Calculated properties

amorphous form of InGaZnO4, In atom (bonded to 5 O; 2.96 Å from the defect) at an O vacancy holding two H (charge +2; as one H on metal and a hydroxyl; the missing O was bonded to 1 In, 1 Ga and 1 Zn; nearest metals Zn at 1.9 Å, Ga at 2.0 Å, In at 2.5 Å, Ga at 2.7 Å and Ga at 3.1 Å); DFT-r2SCAN (remark: not checked against measurements; a learned potential made the glass; without the cell's charged background, about 0.2 eV higher per unit of positive charge; with the core hole its sign may differ); initial-state ΔBE(In 1s) vs. the In mean in the defect-free film: -0.09 eV; defect-induced initial-state shift in the In 1s binding energy of the same atom: 0.14 eV